First-principles data

- amorphous phase of Zr$_2$Al$_2$O$_7$, reaction Al-O + H2 → Al-H + H-O of one molecule with one Al-O bond, one site chosen for a low-lying TS, bond length 1.86 Å, attacked Al neighbors: 5 O, leaving O neighbors: 2 Al + 2 Zr, angles to the bond: 90°, 132°, 140°: transition-state theory on r2SCAN+rVV10 (remark: not checked against measurements; a learned potential made the glass; may be several orders of magnitude too high; the search is unsure in glasses with a metal; rough, as the saddle's unstable mode wasn't resolved; no tunnelling or back reaction) log10 of the rate constant in s⁻¹ (once the molecule is beside the bond, 25 °C) 7.7, log10 of the rate per bond in s⁻¹ (in equilibrium with the gas at 1 bar, 25 °C) -17.2
- outward H diffusion at ZrSi$_2$(021) (Si-terminated), axes c < a < b, the most weakly bound atom of an adsorbed layer of 9.8 H atoms/nm² (6 per cell), with the others left on the surface, from its most stable site 2.58 to 5.16 Å deep to that up to 2.58 Å deep, no tunneling: r2SCAN+rVV10 + harmonic transition-state theory on rescaled rev-vdW-DF2 geometries and vibrations (remark: not checked against measurements) log10 of the rate constant in s⁻¹ (200 °C) 10.2, log10 of the rate constant in s⁻¹ (300 °C) 10.8, log10 of the rate constant in s⁻¹ (400 °C) 11.1
- inward diffusion of N at the Sc-terminated ScSi(010) surface, axes c < a < b, the most weakly bound atom of an adsorbed layer of 5.2 N atoms/nm² (3 per cell), with the others left on the surface, from its most stable site on the surface to that up to 2.15 Å deep: RPBE + harmonic transition-state theory on rescaled rev-vdW-DF2 geometries and vibrations (remark: not checked against measurements; a lower route may have been missed) log10 of the rate constant in s⁻¹ (200 °C) 6.0, log10 of the rate constant in s⁻¹ (300 °C) 7.2, log10 of the rate constant in s⁻¹ (400 °C) 8.0
- outward diffusion of C at the TiN(100) surface, 1.4 C/nm², subsurface (≤ 2.15 Å deep) → surface, most stable site of each: rev-vdW-DF2 + harmonic transition-state theory (remark: not checked against measurements; a host atom moved far off its site) log10 of the rate constant in s⁻¹ (200 °C) 2.7, log10 of the rate constant in s⁻¹ (300 °C) 4.6, log10 of the rate constant in s⁻¹ (400 °C) 5.8
- inward migration of atomic fluorine at the (110) surface of niobium, 1.6 F atoms/nm², from the lowest-energy site within 2.15 Å below the surface to the lowest-energy site at a depth of 2.15–4.3 Å: r2SCAN+rVV10 + harmonic transition-state theory on rescaled rev-vdW-DF2 geometries and vibrations (remark: not checked against measurements; a lower minimum on the outer side makes the barrier from there higher; almost no barrier, so only a formal rate) log10 of the rate constant in s⁻¹ (200 °C) 12.6, log10 of the rate constant in s⁻¹ (300 °C) 12.6, log10 of the rate constant in s⁻¹ (400 °C) 12.6
- amorphous SiOC (9 at.% C, no H, modeled as Si$_{42}$C$_{10}$O$_{64}$), reaction Si-O + CH3OH → Si-OCH3 + H-O of one molecule with one Si-O bond, for one representative 1.67 Å Si–O bond, attacked Si coordinated by 3 O and 1 C, leaving O by 2 Si, Si–O–Si angle 131°: transition-state theory on r2SCAN+rVV10 (remark: not checked against measurements; the glass is a bond-switching model; other bonds change too; may be several orders of magnitude too high; includes the molecule's move from another atom, where it may react more easily; no tunnelling or back reaction) log10 of the rate constant in s⁻¹ (once the molecule is beside the bond, 25 °C) -28.6
- F penetration into CoAl(110) (Al/Co termination), F overlayer of areal density 4.4 nm⁻² (3 atoms per cell), most weakly held atom penetrating from its optimal site on the surface to its optimal site no more than 2.15 Å beneath it, remainder left adsorbed: BEEF-vdW + harmonic transition-state theory on rescaled rev-vdW-DF2 geometries and vibrations (remark: not checked against measurements) log10 of the rate constant in s⁻¹ (200 °C) -35.6, log10 of the rate constant in s⁻¹ (300 °C) -27.2, log10 of the rate constant in s⁻¹ (400 °C) -21.3
- amorphous GeSe, reaction Ge-Ge + H2S → Ge-SH + H-Ge of one molecule with one Ge-Ge bond, at one 2.5 Å bond picked for a low product and as typical, with the attacked Ge bonded to 3 Se and 1 Ge, and the leaving Ge to 4 Ge at angles of 82°, 107° and 112° to the bond: transition-state theory on r2SCAN+rVV10 (remark: not checked against measurements; a learned potential made the glass; may be several orders of magnitude too high; no tunnelling or back reaction) log10 of the rate constant in s⁻¹ (once the molecule is beside the bond, 25 °C) 0.7, log10 of the rate per bond in s⁻¹ (in equilibrium with the gas at 1 bar, 25 °C) -24.9
- Si$_{40}$C$_{44}$H$_{60}$ model of a-SiC:H at 42 at% H, reaction Si-C + HCl → Si-Cl + H-C of one molecule with one Si-C bond, at one typical 1.92 Å bond of the attacked SiC4 unit, leaving-group C attached to 2 H and 2 Si, its other bonds at 103°, 109° and 120° to this one: transition-state theory on r2SCAN+rVV10 (remark: not checked against measurements; the glass is a bond-switching model; may be several orders of magnitude too high; no tunnelling or back reaction) log10 of the rate constant in s⁻¹ (once the molecule is beside the bond, 25 °C) 6.8, log10 of the rate per bond in s⁻¹ (in equilibrium with the gas at 1 bar, 25 °C) -42.7
- amorphous phase of InGaZnO$_4$, reaction Ga-O + H2O → Ga-OH + H-O of one molecule with one Ga-O bond, for a representative 1.84 Å bond between the Ga under attack (bound to 4 O) and the leaving-group O (bound to 2 Ga and 1 Zn, at 115° and 122° to the bond): transition-state theory on r2SCAN+rVV10 (remark: not checked against measurements; a learned potential made the glass; other bonds change too; may be several orders of magnitude too high; the search is unsure in glasses with a metal; includes the molecule's move from another atom, where it may react more easily; the attacked bond doesn't fully break; a higher saddle may lie on the way; no tunnelling or back reaction) log10 of the rate constant in s⁻¹ (once the molecule is beside the bond, 25 °C) -5.2
- amorphous Si$_{46}$N$_{32}$C$_{26}$H$_{28}$ (SiCN:H, [H] = 21 at.%), reaction Si-C + H2 → Si-H + H-C of one molecule with one Si-C bond, at a typical Si–C linkage of 1.9 Å, target Si bonded to 3 N and 1 C, leaving C to 1 H and 3 Si, with Si–C–X angles of 87°, 123° and 136°: transition-state theory on r2SCAN+rVV10 (remark: not checked against measurements; the glass is a bond-switching model; other bonds change too; this glass's gap and easiest reactions may be those of defects; may be several orders of magnitude too high; no tunnelling or back reaction) log10 of the rate constant in s⁻¹ (once the molecule is beside the bond, 25 °C) -35.7, log10 of the rate per bond in s⁻¹ (in equilibrium with the gas at 1 bar, 25 °C) -44.5
- outward diffusion of S at the ferromagnetic Ni(100) surface, θ = 1.8 S atoms nm⁻², segregation from the preferred site 2.15–4.3 Å deep to the preferred surface site: BEEF-vdW + harmonic transition-state theory on rescaled rev-vdW-DF2 geometries and vibrations (remark: not checked against measurements; a host atom moved far off its site; rough, as the saddle is mainly a motion of other atoms; the saddle leads to a state with a displaced host atom; almost no barrier, so only a formal rate) log10 of the rate constant in s⁻¹ (200 °C) 12.9, log10 of the rate constant in s⁻¹ (300 °C) 12.9, log10 of the rate constant in s⁻¹ (400 °C) 12.9